Calculated properties

## BAs (F-43m), under a constant hydrostatic pressure of 8 GPa, in tension along [100], other stresses relaxed, stress and strain counted from the hydrostatic state
DFT (PBEsol) results
remark: not checked against measurements
tensile σ_ideal (first true-stress peak): 59.7 GPa
nominal tensile strain at the stress maximum: 30 %

## Σ3 (110) twist grain boundary in bcc Mo, pulled along its normal at 0 K with the lateral lattice held, 39-site bicrystal 2.7 Å across at its narrowest with boundaries 15 Å apart, 450 eV cutoff
RPBE results
remark: not checked against measurements; usually a few % past an instability
ideal tensile strength (ITS, max. normal stress): 36.9 GPa